Task: estimate the r2SCAN+rVV10 result for AgGeSeTe (P4mm, No. 99).
Answer: band centre from the Fermi level (filled shells, Te 5s) -11.48 eV, electrons per atom (filled shells, Te 5p) 4.1, band centre from the Fermi level (filled shells, Te 5p) -3.16 eV, electrons per atom (filled shells, Se 4p) 4.6 and band centre from the Fermi level (filled shells, Se 4p) -3.08 eV

Task: estimate the DFT (r2SCAN) result for CCoFeGe2La2 (Cm, No. 8).
Answer: band centre from the Fermi level (filled shells, C 2p) -3.65 eV

Task: estimate the r2SCAN+rVV10 result for SnTe2 (P-3m1, No. 164).
Answer: band centre from the Fermi level (filled shells, Te 5p) -2.20 eV

Task: estimate the r2SCAN+rVV10 result for Sn5Sb4Te (Immm).
Answer: band centre from the Fermi level (filled shells, Sb 5p) -2.96 eV, electrons per atom (filled shells, Te 5s) 1.8, band centre from the Fermi level (filled shells, Te 5s) -11.60 eV, electrons per atom (filled shells, Te 5p) 4.2 and band centre from the Fermi level (filled shells, Te 5p) -3.20 eV

Q: What does DFT (r2SCAN) give for Ni2P2Yb (I4/mmm, No. 139)?
A: The band centre from the Fermi level (filled shells, P 3p) is -5.16 eV.

Task: estimate the r2SCAN+rVV10 result for Ag2Br7Rb2Tl (I4/mmm, No. 139).
Answer: band centre from the Fermi level (filled shells, Ag 4d) -3.85 eV, electrons per atom (filled shells, Br 4p) 5.5 and band centre from the Fermi level (filled shells, Br 4p) -2.01 eV

Task: estimate the DFT (r2SCAN) result for As2CaNi2Y (P-3m1, No. 164).
Answer: band centre from the Fermi level (filled shells, As 4p) -3.47 eV

Q: What does r2SCAN+rVV10 give for Bi2LaNi (P4/nmm, No. 129)?
A: The band centre from the Fermi level (filled shells, Bi 6s) is -11.01 eV, the electrons per atom (filled shells, Bi 6p) is 3.4 and the band centre from the Fermi level (filled shells, Bi 6p) is -2.74 eV.

Task: estimate the r2SCAN+rVV10 result for AgBr8Hg2Tl2 (C2/m, No. 12).
Answer: band centre from the Fermi level (filled shells, Hg 5d) -6.80 eV, electrons per atom (filled shells, Br 4p) 5.4 and band centre from the Fermi level (filled shells, Br 4p) -2.53 eV

Task: estimate the r2SCAN+rVV10 result for Sb3SnZn2 (Cc, No. 9).
Answer: band centre from the Fermi level (filled shells, Sb 5s) -8.98 eV, electrons per atom (filled shells, Sb 5p) 3.9 and band centre from the Fermi level (filled shells, Sb 5p) -2.19 eV

Task: estimate the DFT (r2SCAN) result for PdInSb (F-43m).
Answer: band centre from the Fermi level (filled shells, Sb 5s) -9.59 eV, electrons per atom (filled shells, Sb 5p) 3.3 and band centre from the Fermi level (filled shells, Sb 5p) -3.63 eV

Q: What does DFT (r2SCAN) give for CuLa2Ni3P4 (P-4m2, No. 115)?
A: The band centre from the Fermi level (filled shells, Cu 3d) is -3.61 eV, the electrons per atom (filled shells, P 3p) is 3.7 and the band centre from the Fermi level (filled shells, P 3p) is -4.21 eV.

Q: What does r2SCAN+rVV10 give for Bi2La6STe3 (C2/m, No. 12)?
A: The band centre from the Fermi level (filled shells, Bi 6p) is -2.35 eV, the electrons per atom (filled shells, Te 5s) is 1.6, the band centre from the Fermi level (filled shells, Te 5s) is -12.06 eV, the electrons per atom (filled shells, Te 5p) is 4.4, the band centre from the Fermi level (filled shells, Te 5p) is -3.81 eV and the electrons per atom (filled shells, S 3p) is 4.5.

Q: What does r2SCAN+rVV10 give for La2Sb4ScZr (P2/m, No. 10)?
A: The band centre from the Fermi level (filled shells, Zr 4d) is -2.58 eV, the electrons per atom (filled shells, Sb 5s) is 1.5, the band centre from the Fermi level (filled shells, Sb 5s) is -9.40 eV, the electrons per atom (filled shells, Sb 5p) is 3.8 and the band centre from the Fermi level (filled shells, Sb 5p) is -2.64 eV.

Q: What does DFT (r2SCAN) give for CuIn2S3Se (P1, No. 1)?
A: The band centre from the Fermi level (filled shells, Se 4p) is -2.41 eV, the electrons per atom (filled shells, S 3p) is 4.7 and the band centre from the Fermi level (filled shells, S 3p) is -2.62 eV.

Q: What does r2SCAN+rVV10 give for InSe4Y5 (I4/m, No. 87)?
A: The band centre from the Fermi level (filled shells, Se 4p) is -4.98 eV.

Q: What does DFT (r2SCAN) give for CCo2Ge2Y2 (C2/m, No. 12)?
A: The band centre from the Fermi level (filled shells, Ge 4p) is -3.27 eV, the electrons per atom (filled shells, C 2p) is 3.2 and the band centre from the Fermi level (filled shells, C 2p) is -4.25 eV.

Q: What does r2SCAN+rVV10 give for EuOs4Sb12 (Im-3)?
A: The band centre from the Fermi level (filled shells, Sb 5s) is -9.10 eV, the electrons per atom (filled shells, Sb 5p) is 3.2 and the band centre from the Fermi level (filled shells, Sb 5p) is -2.90 eV.

Task: estimate the DFT (r2SCAN) result for GeS2V (P63/mmc, No. 194).
Answer: band centre from the Fermi level (filled shells, S 3p) -4.01 eV

Q: What does r2SCAN+rVV10 give for Sb3Se7Y10 (C2/m, No. 12)?
A: The band centre from the Fermi level (filled shells, Se 4p) is -5.15 eV.

Task: estimate the r2SCAN+rVV10 result for Y8CAs3Se3 (R-3m).
Answer: band centre from the Fermi level (filled shells, As 4p) -3.15 eV, electrons per atom (filled shells, Se 4p) 4.6 and band centre from the Fermi level (filled shells, Se 4p) -4.82 eV

Q: What does r2SCAN+rVV10 give for La4STe3 (Cmmm, No. 65)?
A: The band centre from the Fermi level (filled shells, Te 5p) is -3.84 eV, the electrons per atom (filled shells, S 3p) is 4.5 and the band centre from the Fermi level (filled shells, S 3p) is -4.74 eV.

Q: What does r2SCAN+rVV10 give for AsLa4PS2 (P2/m, No. 10)?
A: The band centre from the Fermi level (filled shells, As 4p) is -2.51 eV, the electrons per atom (filled shells, P 3p) is 3.8, the band centre from the Fermi level (filled shells, P 3p) is -2.58 eV, the electrons per atom (filled shells, S 3p) is 4.6 and the band centre from the Fermi level (filled shells, S 3p) is -4.44 eV.

Q: What does r2SCAN+rVV10 give for RbMnUS3 (Cmcm)?
A: The band centre from the Fermi level (filled shells, U 5f) is -0.88 eV, the electrons per atom (filled shells, S 3p) is 4.7 and the band centre from the Fermi level (filled shells, S 3p) is -3.95 eV.

Q: What does DFT (r2SCAN) give for Cr3Cu2NbS8 (Pmna, No. 53)?
A: The band centre from the Fermi level (filled shells, S 3p) is -3.80 eV.

Task: estimate the r2SCAN+rVV10 result for Ba2SbSe5Sn (Cmc21, No. 36).
Answer: band centre from the Fermi level (filled shells, Sb 5s) -9.19 eV, electrons per atom (filled shells, Sb 5p) 2.5, electrons per atom (filled shells, Se 4p) 4.9 and band centre from the Fermi level (filled shells, Se 4p) -3.18 eV

Q: What does r2SCAN+rVV10 give for Sr2Ca3LaTe6 (C2/m)?
A: The band centre from the Fermi level (filled shells, Te 5p) is -3.71 eV.

Task: estimate the r2SCAN+rVV10 result for AuGaTe4 (C2/m, No. 12).
Answer: band centre from the Fermi level (filled shells, Te 5s) -11.42 eV, electrons per atom (filled shells, Te 5p) 4.1 and band centre from the Fermi level (filled shells, Te 5p) -3.20 eV

Q: What does r2SCAN+rVV10 give for La3PTe2 (P-3m1)?
A: The band centre from the Fermi level (filled shells, Te 5s) is -12.13 eV, the electrons per atom (filled shells, Te 5p) is 4.4 and the band centre from the Fermi level (filled shells, Te 5p) is -3.88 eV.

Task: estimate the r2SCAN+rVV10 result for Sn2TeSe2 (Immm).
Answer: band centre from the Fermi level (filled shells, Te 5p) -2.26 eV, electrons per atom (filled shells, Se 4p) 4.4 and band centre from the Fermi level (filled shells, Se 4p) -3.14 eV

Q: What does DFT (r2SCAN) give for AgAs2Y (P4/nmm, No. 129)?
A: The band centre from the Fermi level (filled shells, As 4p) is -2.71 eV.

Q: What does DFT (r2SCAN) give for As2CoLaRh (P4/nmm, No. 129)?
A: The band centre from the Fermi level (filled shells, Rh 4d) is -2.77 eV, the electrons per atom (filled shells, As 4s) is 1.5, the band centre from the Fermi level (filled shells, As 4s) is -11.73 eV, the electrons per atom (filled shells, As 4p) is 3.5 and the band centre from the Fermi level (filled shells, As 4p) is -4.14 eV.